Computed values

Ca2Pt3ZnGa4 in P-4m2, no. 115 / r2SCAN meta-GGA / incompressibility 101 GPa